Task: estimate the r2SCAN meta-GGA result for Zr6Zn23Si (Fm-3m, no. 225).
Answer: density 7.47 g/cm³, energy above competing phases -27 meV/atom, cohesive energy 2.76 eV/atom and states at Fermi level 0.24 per eV per atom

Q: What does r2SCAN meta-GGA give for InAsTe (Pnma)?
A: The density is 5.51 g/cm³, the energy above competing phases is 76 meV/atom and the cohesive energy is 2.77 eV/atom.
Experimentally, InAsTe (cubic) has a density of 6.1 g/cm³ (calculated from lattice parameter, X-ray diffraction).

Q: What does r2SCAN+rVV10 give for CuAu-ordered InGaSb2?
A: The density is 5.64 g/cm³, the energy above competing phases is 17 meV/atom and the cohesive energy is 3.00 eV/atom.

Q: What does r2SCAN meta-GGA give for KAlTe2 (I4/mcm, no. 140)?
A: The density is 4.07 g/cm³, the energy above competing phases is -68 meV/atom and the cohesive energy is 3.21 eV/atom.

Task: estimate the r2SCAN meta-GGA result for YCu3AgBe (R3m).
Answer: density 7.66 g/cm³, energy above competing phases 24 meV/atom, cohesive energy 3.95 eV/atom and states at Fermi level 0.39 per eV per atom

Q: What does r2SCAN meta-GGA give for ScHfNb2C4 (R3m)?
A: The density is 8.01 g/cm³, the energy above competing phases is 44 meV/atom, the cohesive energy is 7.49 eV/atom and the states at Fermi level is 0.27 per eV per atom.

Q: What does r2SCAN+rVV10 give for Cd5Se4S (P3m1, no. 156)?
A: The density is 5.45 g/cm³, the energy above competing phases is 5 meV/atom and the cohesive energy is 2.79 eV/atom.

Task: estimate the r2SCAN meta-GGA result for Ca27CrO9(O2)22 (I4mm, no. 107).
Answer: density 3.22 g/cm³, energy above competing phases 155 meV/atom and cohesive energy 4.71 eV/atom